Computed values

According to PBE, LiBiHf2O6 (space group I-42m) (at 16 GPa) has a m_e* of 0.41 m₀.

According to PBEsol, B2 RuZr (space group Pm-3m, cubic) (using the CuZr cell parameters) has a bulk modulus K of 205 GPa.

According to r2SCAN, trigonal Pt4Au3Ag2Sn3 (space group P-3m1, trigonal) (at a pressure of 9 GPa) has a volume of 16.9 A^3/atom.

At the PBEsol level, HfMoS5 (space group Pmn21) shows a mass density of 4.091 g/cm^3, a mean nearest-neighbour distance of 2.310 Å, a unit cell dimension a of 4.637 Å, a length of lattice vector b of 4.793 Å, a c-axis length of 15.88 Å and a ⟨d⟩ from the Hf site to its 6 NNs of 2.493 Å.

At the r2SCAN+rVV10 level, hexagonal AlB5As6 (space group P-6m2, hexagonal) (remark: doubtful: it includes the strain energy of another functional's geometry) shows a ΔE_f of 0.54 eV per atom.

According to PET-OMat-S (machine-learned potential), a sheet of WMoSe4 has a lowest zone-centre optic mode frequency (negative when imaginary) of 98.99 1/cm.

According to vdW-DF-cx, YSc3Al3N7 (space group R3m) (+1.2% biaxial strain in the (0001) plane) has a calculated E_g (direct) of 1.398 eV.

At the PBE+D3(BJ) level, ReMoS2Te2 (space group P3m1) (+2% biaxial strain in the (0001) plane, other dimensions held) shows a mean nearest-neighbour distance of 2.513 Å, a min. Mo–1NN distance of 2.426 Å and a first-shell Mo bond distance (max.) of 2.715 Å.

At the PBE level, orthorhombic Ti2ZnSn (space group Pmmm, orthorhombic) (at a pressure of 4.5 GPa) shows a density of states within about 0.2 eV of the Fermi energy of 0.730 states/eV per atom and a mean carrier speed at the Fermi energy of 3.329 10⁵ m/s.

At the PBE level, tetragonal Ni4AgZn5 (space group P4/mmm, tetragonal) shows a density of states within about 0.2 eV of the Fermi energy of 0.344 states/eV per atom.

At the HSE03 level, BaCaHf2O6 (space group Fm-3m) (on the lattice of BaCaTi2O6) shows a calculated E_g (direct) of 5.209 eV.

At the PBE+D3(BJ) level, trigonal MgZnTe2 (space group P3m1, trigonal) (biaxial ε_∥ = +1.6%, (0001) plane) shows a volume of 31.2 A^3/atom.